First-principles data

Ir4Sb3AsTe4 (P1) by r2SCAN0 (remark: doubtful: it includes the strain energy of another functional's geometry) => energy of mixing from IrAsTe and IrSbTe in the Pca21 structure 20.21 meV/atom